DFT results

| Formula | Space group | System | Theory | Result |
|---|---|---|---|---|
| Pd5PtGe3 | Amm2 | +1.5% biaxial strain in the (001) plane | GGA-PBEsol | maximum first-shell bond length around germanium 2.742 angstrom; strain component in the direction normal to (001) -1.968 % |
| orthorhombic NbIrGe | No. 62 | +0.75% biaxial strain in the (001) plane | GGA-PBE | maximum first-shell bond length around germanium 2.842 angstrom; strain component in the direction normal to (001) -0.595 % |
| orthorhombic ordered Hf0.5Ti0.5Ge | No. 51 | +1.2% biaxial strain in the (001) plane | GGA-PBEsol | maximum first-shell bond length around germanium 3.071 angstrom; strain component in the direction normal to (001) -1.534 % |
| Ge3Si7 | Imm2 | +3% biaxial strain in the (001) plane | r²SCAN | maximum first-shell bond length around germanium 2.439 angstrom; strain component in the direction normal to (001) -2.169 % |
| V3GeTe5Se | Fmm2 | - | GGA-PBE | maximum first-shell bond length around germanium 3.030 angstrom |
| monoclinic ordered Sn0.75Si0.75Ge0.5C | No. 8 | +3% biaxial strain in the (001) plane | GGA-PBEsol | maximum first-shell bond length around germanium 2.632 angstrom; strain component in the direction normal to (001) -2.168 % |
| Si2GeO6 | C222 | -0.8% biaxial strain in the (001) plane | GGA-PBEsol | maximum first-shell bond length around germanium 1.729 angstrom; strain component in the direction normal to (001) 0.997 % |
| orthorhombic NbTi3Si2Ge2 | No. 47 | -1.5% uniaxial strain along [001] | GGA-PBE | maximum first-shell bond length around germanium 2.967 angstrom; ⟨ε_⊥⟩ 0.640 % |
| monoclinic ordered PtGe0.125Si0.875 | No. 6 | -1% uniaxial strain along [001] | GGA-PBEsol | maximum first-shell bond length around germanium 2.896 angstrom; ⟨ε_⊥⟩ 0.324 % |
| orthorhombic GeAs2S2Te2 | No. 44 | at 1 GPa | r²SCAN | maximum first-shell bond length around germanium 2.227 angstrom; ΔV/V_0 -2.488 % |
| monoclinic PtNi3Ge2Si2 | No. 6 | +2.4% biaxial strain in the (100) plane | GGA-PBEsol | maximum first-shell bond length around germanium 2.818 angstrom; strain component in the direction normal to (100) -2.328 % |
| orthorhombic TiGeSi | No. 43 | +1.6% biaxial strain in the (001) plane | GGA-PBEsol | maximum first-shell bond length around germanium 2.846 angstrom; strain component in the direction normal to (001) -0.322 % |